Computed values

Q: What does HSE06 give for Na4P2Se6 (space group #64)?
A: The computed least direct gap is 3.00 eV and the computed band gap with spin-orbit coupling is 2.89 eV.

Q: What does r2SCAN+rVV10 give for Na2TiCl6 (sodium hexachlorotitanate) (space group #148)?
A: The computed least direct gap is 2.46 eV.

Task: estimate the r²SCAN result for PuS6Y3 (space group #11).
Answer: computed least direct gap 0.79 eV and computed band gap with spin-orbit coupling 0.59 eV

Task: estimate the HSE06 result for InRbSe4Y2 (space group #187).
Answer: computed least direct gap 2.86 eV and computed band gap with spin-orbit coupling 1.91 eV